Computed values

YAgTeSe [P21] by r2SCAN+rVV10 (remark: without LO-TO splitting) => top optical phonon 185 cm-1
BaSr(SeO4)2 [R-3] by DFT (r2SCAN) => strongest infrared line 854 cm-1, strongest infrared line's intensity 1881 km/mol, total infrared intensity 4516 km/mol, highest polar longitudinal frequency 909 cm-1
praseodymium tantalum oxide (PrTaO4) [P21/c] by DFT (r2SCAN) => rms displacement at 298 K (Pr, a) 0.087 Å, rms displacement at 298 K (Pr, b) 0.070 Å, rms displacement at 298 K (Pr, c) 0.062 Å, rms displacement at 298 K (Ta, a) 0.062 Å, rms displacement at 298 K (Ta, b) 0.060 Å, rms displacement at 298 K (Ta, c) 0.067 Å
Ag2CuAsO4 [P1], electron carriers by HSE06+SOC => highest power factor over relaxation time (300 K) 3.9 ×10¹⁰ W/(m K² s), highest power factor over relaxation time (600 K) 10 ×10¹⁰ W/(m K² s), highest power factor over relaxation time (900 K) 19 ×10¹⁰ W/(m K² s)
La4NS3Cl3 [P63mc] by DFT (r2SCAN) => mean phonon frequency (La) 112 cm-1, mean phonon frequency (N) 432 cm-1, mean phonon frequency (S) 203 cm-1, mean phonon frequency (Cl) 150 cm-1
Ba2Zn2O2TeSe [P3m1] by DFT (r2SCAN) (remark: without LO-TO splitting) => top optical phonon 583 cm-1
lithium tantalum oxide (LiTaO3) [Cmcm], electron carriers by HSE06+SOC => Seebeck coefficient at 900 K (doping 1e+18 per cm³) -644 μV/K, Seebeck coefficient at 900 K (doping 1e+19 per cm³) -447 μV/K, Seebeck coefficient at 900 K (doping 1e+20 per cm³) -256 μV/K, Seebeck coefficient at 900 K (doping 1e+21 per cm³) -100 μV/K
silver palladium chromium oxide (AgPdCrO4) [Imma] by r2SCAN+U => rms displacement at 298 K (Cr, a) 0.067 Å, rms displacement at 298 K (Cr, b) 0.068 Å, rms displacement at 298 K (Cr, c) 0.068 Å, rms displacement at 298 K (O, a) 0.079 Å, rms displacement at 298 K (O, b) 0.077 Å, rms displacement at 298 K (O, c) 0.078 Å